Crystal & System & Theory & Remark & Bader charge of Sb in the second atomic layer [e] & Bader charge of the Sb atom in the third atomic layer [e] \\
\hline
bare GaN(10$\bar{1}$0) surface & neutral Sb atom on N's site, 1.32 nm² supercell & r²SCAN+rVV10 & includes a rearrangement of the surface & -0.05 & -0.74 \\